First-principles data

When the reaction Ru(tmm)(CO)3 → Ru(tmm)(CO)2* + CO* (Ru(tmm)(CO)3 = tricarbonyl(trimethylenemethane)ruthenium) at a full inhibitor layer of imidazole (bound by imidazole → C3H3N2* + ½ H2; 4.4 per nm²), less one molecule per cell, on clean Ru(0001) surface (1.57 nm² supercell) is calculated with optB88-vdW//r2SCAN+rVV10 (remark: not checked against measurements; the inhibitors move aside, over an unknown barrier; the top may be a constrained point on the way into the layer), the ETS − E(separated reactants) is 0.13 eV and the ΔETS, inhibited minus uninhibited surface, each at its best site is 3.28 eV. We ran transition-state theory on optB88-vdW//r2SCAN+rVV10 on the reaction [C4H9S]* + ZrCl4 → Cl* + [C4H9S]ZrCl3 at a full inhibitor layer of butanethiol (bound by BuSH → C4H9S* + ½ H2; 5.6 per nm²) on bare TiN(100) slab (1.78 nm² supercell, gas pressure 10 Pa) (remark: not checked against measurements; from a constrained structure, not a true saddle; the reference layer relaxed to a lower form; the top may be a constrained point on the way into the layer; with estimated vibrations) and found that its log10(k/s⁻¹) from the adsorbed state at 250 °C is -15.9 and its base-10 logarithm of the reactive sticking coefficient, 250 °C is -29.1. We ran transition-state theory on r2SCAN+rVV10 on the reaction N-H* + Al(iBu)3 → N-Al(iBu)2* + isobutane (Al(iBu)3 = triisobutylaluminium) on a-Si3N4 surface bearing 4.3 NH2 groups and 4.3 NH groups per nm² (2.33 nm² supercell, gas pressure 10 Pa) (remark: not checked against measurements; its edge-sharing tetrahedra may be unusually reactive; one patch of a glass that a learned potential made; the slab has a lower form) and found that its activation energy from the local Arrhenius slope for gaseous product desorption at 250 °C is 0.31 eV, its log₁₀ of the Arrhenius prefactor for desorption of the gaseous reaction product, in s⁻¹, at 250 °C is 15.3 and its log10 of the rate coefficient for desorption of the gaseous product in s⁻¹ at 250 °C is 12.3. When (cyclopentadienyl)tris(dimethylamido)hafnium adsorbed on clean NiSi(010) (Pnma setting, b the shortest axis) (1.13 nm² supercell, gas pressure 10 Pa) is calculated with transition-state theory on optB88-vdW//r2SCAN+rVV10 (remark: not checked against measurements; the slab has a lower form), the log10 of the equilibrium fractional coverage by the intact molecule at 250 °C, ignoring reactions is -1.1. We ran r2SCAN+rVV10 on H2O adsorbed on a full inhibitor layer of diethyl sulfide (bound by Et2S → C4H9S* + ½ H2; 2.7 per nm²) on clean Cu(111) surface (1.48 nm² supercell) and found that its change in the surface-normal dipole moment per cell on adsorption, positive if its positive end is on the vacuum side is -0.15 e Å, its ΔΦ is 0.18 eV, its ΔE_ZPE of adsorption is 0.06 eV and its adsorption entropy ΔS_ads at 250 °C and 1 bar, harmonic approximation is -128 J/(mol K). When the reaction O-H* + Ru(tmm)(CO)3 → O-Ru(CO)3(tmm·H)* (Ru(tmm)(CO)3 = tricarbonyl(trimethylenemethane)ruthenium) at a full inhibitor layer of ethanol (bound by EtOH + OH* → C2H5O* + H2O; 3.4 per nm²), less one molecule per cell, on a-MoO3 surface (4.1 OH nm⁻²) representing the native oxide of molybdenum (1.46 nm² supercell, gas pressure 10 Pa) is calculated with transition-state theory on r2SCAN+rVV10 (remark: not checked against measurements; a higher saddle may lie on the way; a structure isn't fully relaxed; from a constrained structure, not a true saddle; one patch of a glass that a learned potential made; with estimated vibrations), the activation energy for reaction out of the adsorbed state from the Arrhenius equation at 250 °C is 0.57 eV, the lg(A/s⁻¹) for the forward reaction of the adsorbed reactant, T = 250 °C is 13.2, the log10(k/s⁻¹) from the adsorbed state at 250 °C is 7.7, the log10(k_rev/s⁻¹) at 250 °C is 2.3 and the log10(r_fwd / s⁻¹) per site at 250 °C, reverse reaction neglected is -0.5. When the reaction O-[C3H9Si]* + GaMe3 → O-GaMe2* + [C3H9Si]Me (GaMe3 = trimethylgallium) at a full inhibitor layer of (dimethylamino)trimethylsilane (bound by SiMe3(NMe2) + H* → SiC3H9* + C2H7N; 2.8 per nm²), less one molecule per cell, on amorphous SiO2 with 4.1×10¹⁴ OH/cm² (1.45 nm² supercell) is calculated with optB88-vdW//r2SCAN+rVV10 (remark: not checked against measurements; includes a rearrangement of the surface; one patch of a glass that a learned potential made; the slab has a lower form), the ΔEr for forming the adsorbed products from the non-interacting reactants is -0.25 eV and the net reaction energy with reactants and products at infinite separation is 0.17 eV. When an inhibitor layer of butanethiol (bound by BuSH → C4H9S* + ½ H2) on 0.50 ML O/W(110) in the (2×1) phase (3-fold hollow sites) (1.70 nm² supercell) is calculated with optB88-vdW//r2SCAN+rVV10 (remark: r2SCAN+rVV10 missed its lab check on layers' densities and losses), the areal density at saturation (limit: no sites left, or further molecules bound more than 1.3 eV less strongly than the first) is 5.3 molecules per nm². When the reaction [C2H6N]* + Ru(EtCp)2 → EtCp* + [C2H6N]Ru(EtCp) (Ru(EtCp)2 = bis(ethylcyclopentadienyl)ruthenium) at a full inhibitor layer of (dimethylamino)trimethylsilane (bound by SiMe3(NMe2) → SiC3H9* + C2H6N*; 0.8 per nm²) on bare a-HfO2 (1.19 nm² supercell, gas pressure 10 Pa) is calculated with transition-state theory on rev-vdW-DF2//r2SCAN+rVV10 (remark: not checked against measurements; an unconfirmed saddle; one patch of a glass that a learned potential made; the separated products may be too high; with estimated vibrations), the log10 of net reaction events per site per second at 150 °C, disregarding competing reactions is -33.5, the log10 of net reaction events per site per second at 250 °C, disregarding competing reactions is -27.2 and the log10 of net reaction events per site per second at 350 °C, disregarding competing reactions is -22.9. We ran r2SCAN+rVV10 on the reaction Mo(NMe2)3* + H2 → MoH(NMe2)2* + HNMe2 on Cu2O(100) with 5.6 bridging OH per nm² (a model of copper's native oxide), carrying the product of O-H* + Mo(NMe2)4 → O-Mo(NMe2)3* + HNMe2 (1.43 nm² cell) (remark: its electronic state is in doubt) and found that its net Bader charge of the reacting Mo atom at the TS is 1.90 e and its net Bader charge of the reacting N atom at the TS is -1.16 e. When the reaction O-H* + WOCl4 → O-WOCl3* + HCl at a full inhibitor layer of (dimethylamino)trimethylsilane (bound by SiMe3(NMe2) + H* → SiC3H9* + C2H7N; 2.7 per nm²) on amorphous Al2O3 with 7.2×10¹⁴ OH/cm² (1.11 nm² supercell, gas pressure 10 Pa) is calculated with transition-state theory on HSE06-D3(BJ)//r2SCAN+rVV10 (remark: not checked against measurements; one patch of a glass that a learned potential made; the slab has a lower form; with estimated vibrations), the activation energy for reaction out of the adsorbed state from the Arrhenius equation at 400 °C is 1.27 eV, the log10(k/s⁻¹) from the adsorbed state at 400 °C is 2.5, the log10(k_rev/s⁻¹) at 400 °C is 9.8 and the base-10 logarithm of the reactive sticking coefficient, 400 °C is -8.7. We ran transition-state theory on optB88-vdW//r2SCAN+rVV10 on the reaction MoCl5 → MoCl4* + Cl* at a full inhibitor layer of (dimethylamino)trimethylsilane (bound by SiMe3(NMe2) → SiC5H14N* + ½ H2; 2.0 per nm²), less one molecule per cell, on clean Rh(111) surface (0.99 nm² supercell, gas pressure 10 Pa) (remark: not checked against measurements; its electronic state is in doubt; r2SCAN+rVV10's magnetism here may be an artefact; with estimated vibrations) and found that its activation energy for reaction out of the adsorbed state from the Arrhenius equation at 400 °C is 0.08 eV, its log10(k/s⁻¹) from the adsorbed state at 400 °C is 12.6, its log10(k_rev/s⁻¹) at 400 °C is 5.7 and its base-10 logarithm of the reactive sticking coefficient, 400 °C is 0.0.